{"compound": "Br4 Pt1 Tl2", "space_group": "P4/mmm", "method": "SevenNet-l3i5 (machine-learned potential)", "volume [Å³/atom]": 36.2}
{"compound": "Co1 Rh3 Sc2 Sn2", "space_group": "Fmmm", "method": "HSE06 hybrid DFT", "volume [Å³/atom]": 16.0}
{"compound": "TaW4Mo", "space_group": "P21/m", "method": "r2SCAN+rVV10", "volume [Å³/atom]": 16.0}
{"compound": "Al8 Co1 Ni3 Ru4", "space_group": "I4/mmm", "method": "DFT (PBEsol)", "volume [Å³/atom]": 12.4}